First-principles data

Task: estimate the rev-vdW-DF2 result for P-site Se in Sc$_2$PAs (R$\bar{3}$m, no. 166) (substitution level 1/13).
Answer: density of states within about 0.4 eV of the Fermi level 0.152 states/eV per atom

Q: What does DFT (LDA) give for Zr4Se3Te5 (Pm)?
A: The density of states within about 0.4 eV of the Fermi level is 0.286 states/eV per atom.

Task: estimate the r2SCAN+SOC result for Nb-site Ge in A15 Nb$_3$Ir (substitution level 1/24).
Answer: density of states within about 0.4 eV of the Fermi level 0.655 states/eV per atom

Q: What does rVV10 give for Cl substituting for S in Zr2PS2 (R-3m) (1 in 14)?
A: The density of states within about 0.4 eV of the Fermi level is 0.351 states/eV per atom.

Q: What does DFT-HSE06 give for a neutral Pd-on-Mg antisite in Mg2ScPd3 (P4/mmm) (24-atom cell)?
A: The density of states within about 0.4 eV of the Fermi level is 0.353 states/eV per atom.

Task: estimate the r2SCAN+SOC result for neutral interstitial La in lanthanum copper gold germanide LaCuAuGe$_2$ (I$\bar{4}$m2, no. 119) (cell size N$_{atoms}$ = 25).
Answer: density of states within about 0.4 eV of the Fermi level 0.301 states/eV per atom

Task: estimate the OFR2 result for a neutral Si-site vacancy (site 2 of 2) in barium zinc silicide Ba$_2$ZnSi$_3$ (Fmmm, no. 69) (cell size N$_{atoms}$ = 24).
Answer: density of states within about 0.4 eV of the Fermi level 0.470 states/eV per atom

Q: What does DFT-PBEsol give for Mo-site Zn in A15 Mo$_3$Al (substitution level 1/24)?
A: The density of states within about 0.4 eV of the Fermi level is 0.516 states/eV per atom.

Q: What does DFT-PBEsol give for Ru substituting for Y in Y2BiO2 (I4/mmm) (1 in 10)?
A: The density of states within about 0.4 eV of the Fermi level is 0.281 states/eV per atom, the spin polarisation near the Fermi level is -38.96 %, the net spin moment of the cell is 2.396 μB and the largest spin moment on one atom is 1.446 μB.

Q: What does DFT-PBEsol give for C-site P (site 1 of 6) in Hf$_2$Mo$_2$C$_3$Si (P3m1, no. 156) (doped with 16.7% phosphorus)?
A: The density of states within about 0.4 eV of the Fermi level is 0.435 states/eV per atom.

Q: What does MS-PBEl give for Au2Ag3Pd5Sn2 (Cm)?
A: The density of states within about 0.4 eV of the Fermi level is 0.362 states/eV per atom.

Q: What does MGGAC give for a neutral Ti-site vacancy in chromium titanium zirconium nitride CrTi$_2$ZrN$_4$ (I4/mmm, no. 139) (cell size N$_{atoms}$ = 32)?
A: The density of states within about 0.4 eV of the Fermi level is 0.366 states/eV per atom, the spin polarisation near the Fermi level is 10.66 %, the net spin moment of the cell is 10.64 μB and the largest spin moment on one atom is 2.708 μB.

Task: estimate the r2SCAN+SOC result for Al-site Cu in Ta$_4$AlC$_3$ MAX phase (doped with 25% copper).
Answer: density of states within about 0.4 eV of the Fermi level 0.318 states/eV per atom

Q: What does DFT-r2SCAN give for a neutral Fe-site vacancy (site 3 of 3) in intermetallic Fe$_5$Pt$_2$Ni (Pbam, no. 55) (cell size N$_{atoms}$ = 32)?
A: The density of states within about 0.4 eV of the Fermi level is 0.691 states/eV per atom, the spin polarisation near the Fermi level is -63.42 %, the net spin moment of the cell is 63.45 μB and the largest spin moment on one atom is 3.229 μB.

Task: estimate the HSE12 result for a neutral H interstitial in Pd4GeSe8 (R-3m) (26-atom cell).
Answer: density of states within about 0.4 eV of the Fermi level 0.274 states/eV per atom

Q: What does r2SCAN+SOC give for neutral interstitial Ti in titanium molybdenum nitride Ti$_5$Mo$_3$N$_4$ (Pmm2, no. 25) (cell size N$_{atoms}$ = 24)?
A: The density of states within about 0.4 eV of the Fermi level is 0.574 states/eV per atom.

Task: estimate the HISS result for Ir-site Au in ruthenium iridium silicide RuIr$_2$Si$_2$ (P$\bar{3}$m1, no. 164) (substitution level 1/12).
Answer: density of states within about 0.4 eV of the Fermi level 0.241 states/eV per atom

Task: estimate the DFT-r2SCAN result for Pt-site Li in intermetallic Pt$_2$CuAl (P4/mmm, no. 123) (substitution level 1/16).
Answer: density of states within about 0.4 eV of the Fermi level 0.207 states/eV per atom

Q: What does HSE12 give for neutral Zn on the In site in intermetallic Mg$_5$ZnIn$_2$ (C2/m, no. 12) (cell size N$_{atoms}$ = 32)?
A: The density of states within about 0.4 eV of the Fermi level is 0.324 states/eV per atom.

Q: What does DFT-r2SCAN give for neutral Sb on the P site in Sc$_6$AsP$_2$Sb$_3$ (C2/m, no. 12) (cell size N$_{atoms}$ = 36)?
A: The density of states within about 0.4 eV of the Fermi level is 0.189 states/eV per atom.

Task: estimate the BEEF-vdW result for B-site N in WC-type ruthenium monoboride (doped with 12.5% nitrogen).
Answer: density of states within about 0.4 eV of the Fermi level 0.350 states/eV per atom

Q: What does DFT-HSE06 give for Ti-site Nb (next to 6 N) in TiMoCN (P$\bar{3}$m1, no. 164) (substitution level 1/8)?
A: The density of states within about 0.4 eV of the Fermi level is 0.352 states/eV per atom.

Task: estimate the DFT-r2SCAN result for a neutral B interstitial in Hf5TiN6 (R32) (48-atom cell).
Answer: density of states within about 0.4 eV of the Fermi level 0.271 states/eV per atom

Q: What does optPBE-vdW give for a neutral Sr-site vacancy in intermetallic Sr$_2$RuGa$_3$ (P6$_3$/mmc, no. 194) (cell size N$_{atoms}$ = 36)?
A: The density of states within about 0.4 eV of the Fermi level is 0.598 states/eV per atom.

Q: What does HSE06+D3(BJ) give for Mo₃ReSe₈ (Imm2)?
A: The density of states within about 0.4 eV of the Fermi level is 0.182 states/eV per atom.

Task: estimate the HISS result for Sn-site Ge in intermetallic AgGaSn$_2$ (P4/mmm, no. 123) (doped with 25% germanium).
Answer: density of states within about 0.4 eV of the Fermi level 0.302 states/eV per atom

Task: estimate the OFR2 result for Pd-site Au in scandium palladium aluminum silicide Sc$_3$Pd$_2$Al$_3$Si (P31m, no. 157) (substitution level 1/12).
Answer: density of states within about 0.4 eV of the Fermi level 0.477 states/eV per atom

Task: estimate the DFT-PBEsol result for Ag-site Zn in L12 Ag$_3$In (substitution level 1/24) (remark: doubtful).
Answer: density of states within about 0.4 eV of the Fermi level 0.301 states/eV per atom

Task: estimate the DFT-PBEsol result for neutral Cd on the Pd site in L10 PdCd (cell size N$_{atoms}$ = 32).
Answer: density of states within about 0.4 eV of the Fermi level 0.328 states/eV per atom

Task: estimate the DFT-PBEsol result for a neutral Ge vacancy (4-fold site) in SmNi3Ge3 (I4/mmm) (28-atom cell).
Answer: density of states within about 0.4 eV of the Fermi level 1.626 states/eV per atom, spin polarisation near the Fermi level 63.72 %, net spin moment of the cell 22.73 μB and largest spin moment on one atom 5.338 μB

Q: What does DFT-r2SCAN give for Al substituting for Zn in AgZnGa (I4mm) (1 in 9)?
A: The density of states within about 0.4 eV of the Fermi level is 0.236 states/eV per atom.

Task: estimate the DFT-HSE06 result for neutral Nb on the Mo site (next to 3 C and 3 N) in NbMo$_3$C$_2$N$_2$ (P$\bar{6}$m2, no. 187) (cell size N$_{atoms}$ = 32).
Answer: density of states within about 0.4 eV of the Fermi level 0.195 states/eV per atom